First-principles data

Within ωB97M-V/SMD//B3LYP-D4, the splitting of the germanium model compound Ge(GeH3)(OH)2-GeH3 at the Ge-Ge bond by the HF2⁻ anion in water (with 3 extra explicit water molecules and 1 M etchant, via an associative route) (remark: this method missed its lab check; ωB97M-V's barriers for Ge and SiGe are far above those from measured etch rates) is found to have a continuum solvation part of the Gibbs energy barrier at 25 °C of 77.2 kJ/mol, a zero-point part of the Gibbs energy barrier at 25 °C of -1.3 kJ/mol, a thermal enthalpy part of the Gibbs energy barrier at 25 °C of -2.1 kJ/mol and an entropic (-TΔS) part of the Gibbs energy barrier at 25 °C of 58.7 kJ/mol. Within ωB97M-V/SMD//B3LYP-D4, the oxidative attack of aqueous HO2⁻ on the Ga–As bond of the Ga(OH)2(H2O)–AsH2 cluster model of GaAs (reactants plus 3 explicit H2O, etchant conc. 1 M, multistep oxidative route) (remark: this method missed its lab check; probably too high, as this functional overestimates saddles with a long O-O bond; the metal has fewer neighbors than in many solids, so may react far more easily than its film; the metal may hold too few waters; ωB97M-V's barriers on metals are below measured ones) is found to have a continuum solvation part of the Gibbs energy barrier at 25 °C of -14.1 kJ/mol, a zero-point part of the Gibbs energy barrier at 25 °C of -9.5 kJ/mol, a thermal enthalpy part of the Gibbs energy barrier at 25 °C of 0.7 kJ/mol and an entropic (-TΔS) part of the Gibbs energy barrier at 25 °C of -1.8 kJ/mol. Within ωB97M-V/SMD//B3LYP-D4, the aqueous cleavage of the B-O bond of BF2-OSi(OH)3 (a cluster model of borosilicate glass) by OH⁻ (3 further explicit waters, etchant at 1 mol/L, associative path) (remark: this method missed its lab check; rough, as its top isn't a saddle) is found to have a continuum solvation part of the Gibbs energy barrier at 25 °C of 13.6 kJ/mol, a thermal enthalpy part of the Gibbs energy barrier at 25 °C of 3.7 kJ/mol and an entropic (-TΔS) part of the Gibbs energy barrier at 25 °C of -10.6 kJ/mol.